DFT results

Calculations on YFe2Ga3 in Cmcm with r2SCAN yield an electrons per atom (filled shells, Y 4d) of 2.1, a band centre from the Fermi level (filled shells, Y 4d) of -2.37 eV, an electrons per atom (filled shells, Fe 3d) of 6.8, a band centre from the Fermi level (filled shells, Fe 3d) of -2.44 eV, an electrons per atom (filled shells, Ga 4s) of 1.1 and a band centre from the Fermi level (filled shells, Ga 4s) of -7.12 eV.
With r²SCAN+rVV10, we obtain for C14H18Ag2I4N2 in P-1 an electrons per atom (filled shells, Ag 4d) of 10, a band centre from the valence band top (filled shells, Ag 4d) of -2.52 eV, an electrons per atom (filled shells, C 2p) of 2.7, a band centre from the valence band top (filled shells, C 2p) of -6.01 eV, an electrons per atom (filled shells, N 2p) of 2.5 and a band centre from the valence band top (filled shells, N 2p) of -6.89 eV.
Calculations on CsOCN in Ima2 with r2SCAN yield an electrons per atom (filled shells, Cs 5p) of 6.0, a band centre from the valence band top (filled shells, Cs 5p) of -6.28 eV, an electrons per atom (filled shells, C 2p) of 1.9, a band centre from the valence band top (filled shells, C 2p) of -3.97 eV, an electrons per atom (filled shells, O 2p) of 4.7 and a band centre from the valence band top (filled shells, O 2p) of -3.57 eV.
With r²SCAN+rVV10, we obtain for C8H12FeKN8 in C2/c an electrons per atom (filled shells, K 3p) of 6.0, a band centre from the valence band top (filled shells, K 3p) of -11.49 eV, an electrons per atom (filled shells, Fe 3d) of 6.6, a band centre from the valence band top (filled shells, Fe 3d) of -2.21 eV, an electrons per atom (filled shells, C 2p) of 2.7 and a band centre from the valence band top (filled shells, C 2p) of -3.92 eV.
Calculations on Sr6AsN2Cl3 in No. 12 with r²SCAN+rVV10 yield an electrons per atom (filled shells, Cl 3p) of 5.7 and a band centre from the valence band top (filled shells, Cl 3p) of -5.04 eV.
Calculations on the francium barium chromium fluoride FrBa2Cr2F11 in No. 139 with r²SCAN+U yield an electrons per atom (filled shells, Ba 5p) of 6.0, a band centre from the valence band top (filled shells, Ba 5p) of -10.51 eV, an electrons per atom (filled shells, Cr 3d) of 3.9, a band centre from the valence band top (filled shells, Cr 3d) of -1.94 eV, an electrons per atom (filled shells, F 2p) of 5.7 and a band centre from the valence band top (filled shells, F 2p) of -3.40 eV.
Calculations on the chromium manganese iron antimonide CrMnFeSb in No. 216 with r2SCAN yield an electrons per atom (filled shells, Cr 3d) of 5.2, a band centre from the Fermi level (filled shells, Cr 3d) of -2.85 eV, an electrons per atom (filled shells, Mn 3d) of 5.7, a band centre from the Fermi level (filled shells, Mn 3d) of -3.01 eV, an electrons per atom (filled shells, Fe 3d) of 7.1 and a band centre from the Fermi level (filled shells, Fe 3d) of -1.86 eV.
With r2SCAN, we obtain for the copper gold sulfide Cu3AuS2 in No. 166 an electrons per atom (filled shells, Cu 3d) of 9.7, a band centre from the valence band top (filled shells, Cu 3d) of -1.49 eV, an electrons per atom (filled shells, Au 5d) of 9.6, a band centre from the valence band top (filled shells, Au 5d) of -3.10 eV, an electrons per atom (filled shells, S 3p) of 4.9 and a band centre from the valence band top (filled shells, S 3p) of -4.05 eV.
Calculations on the manganese palladium gallium antimonide Mn2Pd4GaSb in No. 166 with r2SCAN yield an electrons per atom (filled shells, Mn 3d) of 5.5, a band centre from the Fermi level (filled shells, Mn 3d) of -3.47 eV, an electrons per atom (filled shells, Pd 4d) of 9.4, a band centre from the Fermi level (filled shells, Pd 4d) of -3.57 eV, an electrons per atom (filled shells, Ga 4s) of 1.2 and a band centre from the Fermi level (filled shells, Ga 4s) of -7.40 eV.
With r²SCAN+rVV10, we obtain for the lanthanum zinc indium selenide LaZnInSe3 in No. 62 an electrons per atom (filled shells, La 5d) of 1.8, an electrons per atom (filled shells, La 4f) of 0.2, a band centre from the valence band top (filled shells, La 4f) of -1.78 eV, an electrons per atom (filled shells, Zn 3d) of 10, a band centre from the valence band top (filled shells, Zn 3d) of -7.17 eV and an electrons per atom (filled shells, In 5s) of 1.9.
With r2SCAN, we obtain for intermetallic Zr4InBi2 in No. 122 an electrons per atom (filled shells, Bi 6s) of 1.6, a band centre from the Fermi level (filled shells, Bi 6s) of -11.68 eV, an electrons per atom (filled shells, Bi 6p) of 3.5 and a band centre from the Fermi level (filled shells, Bi 6p) of -3.38 eV.
With r2SCAN, we obtain for intermetallic WRh6Zn5 in No. 65 an electrons per atom (filled shells, W 5d) of 4.7, a band centre from the Fermi level (filled shells, W 5d) of -3.97 eV, an electrons per atom (filled shells, Rh 4d) of 8.6, a band centre from the Fermi level (filled shells, Rh 4d) of -2.59 eV, an electrons per atom (filled shells, Zn 3d) of 10 and a band centre from the Fermi level (filled shells, Zn 3d) of -7.02 eV.